Calculated properties

## Pbcn ZrO₂ (110) slab in vacuum (2 cation layers), pristine surface, fixed symmetry, indexed using lattice parameters 5.0, 5.6 and 5.2 Å
r²SCAN+rVV10 results
remark: not checked against measurements; the Pbcn crystal isn't quite a minimum; keeps its phase only while its symmetry is held
average nearest-neighbour bond length in cation plane 1 counted inwards from the surface (mean of upper and lower faces): 2.064 Å

## a-Si₃N₄ with an areal density of 4.3 per nm² for NH₂ and 4.3 per nm² for NH, full inhibitor layer of (3-aminopropyl)triethoxysilane (bound by APTES → SiC9H22NO3* + H*, opening a bond of the surface), in-plane cell area 1.16 nm², areal density of 1.7 molecules/nm²
r²SCAN+rVV10 results
remark: one patch of a glass that a learned potential made; sensitive to the site; the slab has a lower form; this layer may not form
top of the occupied states of the slab on the absolute (vacuum) energy scale: -4.54 eV
lowest unoccupied state of the slab, referenced to vacuum: -0.78 eV